DFT results

PBEsol+D3(BJ) predicts that rhombohedral SrIn<sub>2</sub>P<sub>2</sub> [No. 166] has a K<sub>0</sub> of 60 GPa.
PBEsol predicts that monoclinic Mg<sub>4</sub>O<sub>3</sub>F<sub>2</sub> [No. 12] has a K<sub>0</sub> of 114 GPa.